Computed values

| Formula | Method | Density of states within about 0.2 eV of the Fermi level [states/eV per atom] |
|---|---|---|
| millerite (NiS) | DFT (PBE) | 0.519 |